scheelite-type samarium orthoarsenate | r²SCAN-L | net magnetization 0.8 μB per atom
Co₄PtAl₃ [P4mm, tetragonal] | MS1 | net magnetization 0.7 μB per atom
TiVO₄ [C2/m, monoclinic] | GGA-PBEsol | net magnetization 0.2 μB per atom
Mn₃Sn [Fm-3m, cubic], uniaxial strain ∥ [001]: -4.5%, transverse dimensions constant | OFR2 (remark: not the ground state) | net magnetization 1.7 μB per atom
Ni₂Cu₂Zn [R-3m, rhombohedral] | HSE | net magnetization 0.3 μB per atom
Sc₂NiGaO₆ [R3, rhombohedral] | HSE12s | net magnetization 0.1 μB per atom
Co3Ni4 [R3], +1.5% shear strain between [1-100] and [0001] | OFR2 | net magnetization 1.1 μB per atom
TiCo6Al6 [Immm] | BEEF-vdW | net magnetization 0.2 μB per atom
Co₄PtPd₂Ni₃ [P4mm, tetragonal], external pressure of 20 GPa | PBEsol+SOC | net magnetization 0.9 μB per atom
Mn₄GeC₂As [P-6m2, hexagonal] | LDA | net magnetization 0.7 μB per atom
Pt6Ni5Si [Cmmm] | EV93 | net magnetization 0.4 μB per atom
α-oxygen, C2/m before relaxation | DD-r²SCANH | net magnetization 1.0 μB per atom
Fe₅Pt₄ [I4/mmm, tetragonal], AFM, alternating (001) planes | PBEsol+SOC | net magnetization 0.0 μB per atom
MnRhAs [P-62m, hexagonal], uud spin arrangement | rMS-RPBEl | net magnetization 0.4 μB per atom
FeCo₂Pt [P4/mmm, tetragonal] | GGA-PBEsol | net magnetization 1.6 μB per atom
SrCoNiP₂ [F222, orthorhombic], F222 site ordering | SCAN+rVV10 | net magnetization 0.2 μB per atom
manganous sulfate [Cmcm, orthorhombic], biaxial ε∥ = -2.4%, (001) plane | HSEsol | net magnetization 0.8 μB per atom
SnVPt₂Se₈ [P2/m, monoclinic] | HSE | net magnetization 0.1 μB per atom
FeWO4 [P-1], on the lattice of CuWO4 | r²SCAN | net magnetization 0.7 μB per atom
Pt₅Ni₂ [I4/mmm, tetragonal] | AM05 | net magnetization 0.2 μB per atom
NpIr₂ [Fd-3m, cubic] | LDA | net magnetization 1.1 μB per atom
GdAgS₂ [I4₁md, tetragonal] | r²SCAN | net magnetization 1.8 μB per atom
Pb₂NiF₆ [P-3m1, trigonal] | PBEsol+U | net magnetization 0.2 μB per atom
Zr2CrWTa4C8 [P-1], +1.5% biaxial strain in the (001) plane | GGA-PBEsol | net magnetization 0.1 μB per atom